| compound | symmetry | functional | result |
|---|---|---|---|
| trigonal Hf2TaPtS8 | P3m1, trigonal | r2SCAN meta-GGA | DOS within ~0.4 eV of EF 0.207 states/eV per atom |
| orthorhombic Fe4CoPt3B4 | Amm2, orthorhombic | DFT (PBEsol) | DOS within ~0.4 eV of EF 0.714 states/eV per atom; spin polarisation in the vicinity of the Fermi level -39.51 %; largest atomic spin magnetic moment 2.550 Bohr magnetons |
| Hf3ZrC2S2 | P3m1 | r2SCAN meta-GGA | DOS within ~0.4 eV of EF 0.201 states/eV per atom |
| tetragonal Ag12Sn2BiSb | I4/mmm, tetragonal | BEEF-vdW | DOS within ~0.4 eV of EF 0.286 states/eV per atom |